Computed values

Hf3N (P6322) was studied in vdW-DF-C09, where its theoretical electronic band gap equals 0.00 eV. VSnO4 (I41md) was studied in vdW-DF-cx, where its theoretical electronic band gap equals 0.00 eV. LaIrSb (P63/mmc) was studied in HSE06, where its theoretical electronic band gap equals 0.00 eV. VSnS3Se (Pm) was studied in r2SCAN+D3(BJ), where its theoretical electronic band gap equals 0.00 eV. ZrAl2 (P6/mmm) (-4.5% [1-100] uniaxial strain, lateral dimensions fixed) was studied in HSEsol, where its theoretical electronic band gap equals 0.00 eV. Measurements on unstrained ZrAl2 (P63/mmc) find a band gap of 0 eV (a metal, no gap). Cu2ZnSnS4 (I-4) ((001) in-plane biaxial strain of +1.2%) was studied in revPBE0, where its theoretical electronic band gap equals 1.96 eV. Within HSE06, AgB (P-3m1) (with the lattice vectors of PtB) is found to have a theoretical electronic band gap of 0.00 eV. Within HSE06, Hg3Zn2SeTe4 (R3m) is found to have a theoretical electronic band gap of 0.31 eV.